Simulation summary

compound  space group  theory  bulk modulus [GPa]  measured
NbBaF7  No. 11  r2SCAN+rVV10  48  -
Mn$_{3}$FeCo$_{4}$  P4/mmm, no. 123  DFT-r2SCAN  205  -
Ge$_{2}$Te$_{3}$  R$\bar{3}$m, no. 166  DFT-r2SCAN  24  -
GaHf2SbO8  Immm  DFT-r2SCAN  219  -
AuInO2  R-3m  r2SCAN+rVV10  146  -
Cs$_{2}$CdCoO$_{4}$  I$\bar{4}$, no. 82  r2SCAN+U  49  -
Hf$_{2}$Zr$_{2}$CuAu  Cmmm, no. 65  DFT-r2SCAN  128  -
CoAsTe  P21/c  r2SCAN+rVV10  118  -
Sn$_{3}$Ta$_{2}$O$_{6}$  P6$_{3}$/mcm, no. 193  r2SCAN+rVV10  91  -
ZrNb$_{6}$  R$\bar{3}$, no. 148  DFT-r2SCAN  155  -
MoIr$_{3}$BeSi$_{2}$  Pnma, no. 62  DFT-PBEsol  276  -
Mg$_{2}$Ni$_{3}$O$_{8}$  R$\bar{3}$m, no. 166  r2SCAN+U  115  -
Y$_{3}$Ga$_{3}$Cr$_{2}$O$_{12}$  Ia$\bar{3}$d, no. 230  r2SCAN+U  177  -
gamma-Ti$_{3}$O$_{5}$  -  r2SCAN+U  191  -
rock salt TiN  Fm$\bar{3}$m, no. 225  DFT-r2SCAN  297  bulk modulus = 325 GPa (cubic)
Tl$_{3}$Au$_{5}$S$_{4}$  R$\bar{3}$m, no. 166  DFT-r2SCAN  33  -
CuNi$_{4}$O$_{5}$  Cmcm, no. 63  r2SCAN+U  204  -
Ti$_{4}$N$_{5}$  I4/m, no. 87  DFT-r2SCAN  237  -
Sc$_{6}$ZrN$_{7}$  R$\bar{3}$m, no. 166  DFT-r2SCAN  219  -
CuNd2SbO7  No. 74  r2SCAN+U  171  -
MnFeNS  Pna21  DFT-r2SCAN  95  -
V$_{3}$ZnC$_{2}$  P6$_{3}$/mmc, no. 194  DFT-r2SCAN  195  -
LiGeTaO$_{5}$  P2$_{1}$/c, no. 14  r2SCAN+rVV10  103  -
Mn$_{3}$SbTe$_{2}$  Cm, no. 8  DFT-r2SCAN  40  -
Ba$_{4}$Sn$_{3}$SbO$_{12}$  Im$\bar{3}$m, no. 229  DFT-PBEsol  146  -
TaW$_{2}$Si$_{6}$  I4/mmm, no. 139  DFT-r2SCAN  220  -
Ga3AlTeSe3  Cm  r2SCAN+D4  28  -
Be4SiAs2Se3  I-4m2  DFT-r2SCAN  82  -
Zr$_{6}$C$_{2}$ON$_{2}$  C2/m, no. 12  DFT-r2SCAN  206  -
ScZrTa2N4  P-3m1  DFT-r2SCAN  299  -
CsPtIrTe$_{3}$  C2/m, no. 12  DFT-r2SCAN  44  -
Ba$_{3}$Mg$_{2}$As$_{2}$F$_{4}$  I4/mmm, no. 139  DFT-r2SCAN  51  -